Compound	Space group	Case	Theory	Result
YCuIn5	P4/mmm	neutral indium antisite on the yttrium site (In_Y), cell size N_atoms = 28	r2SCAN	avg. 1NN radial relaxation around the defect (+ outward, − inward) -0.033 Å; maximum change in position of a host atom 0.090 Å
Sn<sub>3</sub>Ti<sub>5</sub>	P6<sub>3</sub>/mcm	potassium-on-titanium substitution (15-fold site), 1/20 substitution	SevenNet-0 (machine-learned potential)	energy of substitution 2.23 eV